First-principles data

formula  space group  method  remark  result
CaFeC2  Amm2, orthorhombic  r²SCAN  -  lowest zone-center optical phonon frequency 212 1/cm; ω_max(Γ) without LO-TO splitting 1362 1/cm
ordered Cs2ErIn0.5Ga0.5Br6  P-1, triclinic  HSE  4f levels left out  calculated electronic band gap 3.7 eV
NaMoSi2O6  C2/c, monoclinic  r²SCAN  -  largest site-resolved magnetic moment 1.47 μ_B; μ0M 0.00 T; ferromagnetic stabilization energy relative to the lowest competing magnetic order -212 meV per magnetic atom
Gd3InO6(0001)  R-3, rhombohedral  r²SCAN  -  surface energy σ 1.3 J m⁻²